{"compound": "GaAlB2P4(010) slab", "space_group": "Cm", "system": "3.5 Å film", "method": "PBEsol", "ionization energy [eV]": 5.72}
{"compound": "HfTeSe4", "system": "S replacing Se (S_Se) (next to 2 Hf and 1 Te) in a sheet, 1 in 24", "method": "PBEsol", "ionization energy [eV]": 5.62}
{"compound": "barium metaniobate(100) slab", "space_group": "Pbam", "system": "9.1 Å film", "method": "r2SCAN", "ionization energy [eV]": 6.13}
{"compound": "Ge3C2(110) slab", "space_group": "Imm2", "system": "8.1 Å film", "method": "LDA", "ionization energy [eV]": 4.62}
{"compound": "Li2RaSiS4(100) slab", "space_group": "I-42m", "system": "16.5 Å film", "method": "r2SCAN", "ionization energy [eV]": 6.05}
{"compound": "rhombohedral barium bismuthate(11-20) slab", "space_group": "R-3", "system": "9.3 Å film", "method": "HSEsol", "ionization energy [eV]": 5.62}
{"compound": "thallium trifluoride(010) slab", "space_group": "Pnma", "system": "7.1 Å film", "method": "r2SCAN", "ionization energy [eV]": 10.06}
{"compound": "GaAlSb2(110) slab", "space_group": "I-42d", "system": "4.3 Å film", "method": "MS0", "ionization energy [eV]": 5.18}
{"compound": "Rb2NaIrBr6(10-10) slab", "space_group": "P-3m1", "system": "6.4 Å film", "method": "HLE17", "ionization energy [eV]": 6.46}
{"compound": "CaI2", "space_group": "R-3m", "system": "sheet, 2 layers", "method": "r2SCAN+D3(BJ)", "ionization energy [eV]": 7.01}
{"compound": "AlBN2(010) slab", "space_group": "Pc", "system": "11.3 Å film", "method": "HSE06", "ionization energy [eV]": 5.65}
{"compound": "SnTeS4", "system": "Ta replacing Sn (Ta_Sn) in a sheet, 1 in 12", "method": "HISS", "ionization energy [eV]": 6.07}
{"compound": "Ag2GeS3(010) slab", "space_group": "Cc", "system": "18.1 Å film", "method": "HSEsol", "ionization energy [eV]": 6.46}
{"compound": "CaZnPH(11-20) slab", "space_group": "R-3m", "system": "8.0 Å film", "method": "LDA", "ionization energy [eV]": 3.91}
{"compound": "scandium thiophosphate", "system": "Pb replacing Sc (Pb_Sc) in a sheet, 1 in 6", "method": "HSEsol", "ionization energy [eV]": 6.87}
{"compound": "indium(III) antimonide(001) slab", "space_group": "P4_2/mnm", "system": "11.6 Å film", "experimental value": "InSb (F-43m): ionisation energy 4.8 eV (photoemission threshold)", "method": "HSE06", "ionization energy [eV]": 4.85}
{"compound": "ScIn2AlN4(100) slab", "space_group": "I-4", "system": "4.8 Å film", "method": "r2SCAN+D3(BJ)", "ionization energy [eV]": 4.39}
{"compound": "Mo2RuTe4", "space_group": "P-1", "system": "(010) surface, 13.9 Å film", "method": "SCAN+rVV10", "ionization energy [eV]": 4.83}
{"compound": "Zr2NiS4(010) slab", "space_group": "Cm", "system": "3.6 Å film", "method": "r2SCAN+rVV10", "ionization energy [eV]": 5.38}
{"compound": "Ag3AsS4", "space_group": "I-42m", "system": "(100) surface, 11.3 Å film", "method": "HSE06", "ionization energy [eV]": 6.63}
{"compound": "β-tellurium trioxide(10-10) slab", "system": "4.3 Å film", "method": "r2SCAN+D4", "remark": "doubtful: the cells may differ in a second way, such as a distortion that only some of them made, so their differences needn't come from the stated change", "ionization energy [eV]": 9.32}
{"compound": "MgIn2Po4(101) slab", "space_group": "I-42m", "system": "5.7 Å film", "method": "r2SCAN+D3(BJ)-ATM", "ionization energy [eV]": 5.40}
{"compound": "BaMgBiH(11-20) slab", "space_group": "P3m1", "system": "12.0 Å film", "method": "HSE06", "ionization energy [eV]": 4.45}
{"compound": "InAlSe2(100) slab", "space_group": "I4/mcm", "system": "4.1 Å film", "method": "HSE06", "remark": "doubtful", "ionization energy [eV]": 5.75}
{"compound": "YHBrI", "system": "neutral Y vacancy (V_Y) in a sheet, 36-atom cell", "method": "PBEsol", "remark": "doubtful", "ionization energy [eV]": 5.61}
{"compound": "LiBeAs", "space_group": "P63mc", "system": "(11-20) surface, 5.8 Å film", "method": "HISS", "ionization energy [eV]": 5.03}
{"compound": "YBiO4(010) slab", "space_group": "C2/c", "system": "11.0 Å film", "method": "vdW-DF-C09", "ionization energy [eV]": 6.89}
{"compound": "FrScSe2(11-20) slab", "space_group": "P6_3/mmc", "system": "8.0 Å film", "method": "vdW-DF2", "ionization energy [eV]": 4.27}
{"compound": "uranium nitride chloride(100) slab", "space_group": "P4/nmm", "system": "3.8 Å film", "method": "HISS", "ionization energy [eV]": 6.23}
{"compound": "HgZn2S2Se(11-20) slab", "space_group": "P3m1", "system": "7.9 Å film", "method": "r2SCAN", "ionization energy [eV]": 6.05}
{"compound": "InAl2As3(100) slab", "space_group": "Pmn2_1", "system": "8.2 Å film", "method": "LDA", "ionization energy [eV]": 5.46}
{"compound": "ZnSeF(100) slab", "space_group": "C2", "system": "6.8 Å film", "method": "HSEsol", "ionization energy [eV]": 7.15}